DFT results

With DD-r2SCANH, we obtain for Be5(BF4)2F8 (space group P-4) a calculated bandgap energy of 16.29 eV.
Calculations on La₃Ru₄Sn₄ (space group I4̄3m) with r2SCAN meta-GGA yield a formation energy from the elements of -0.50 eV/atom.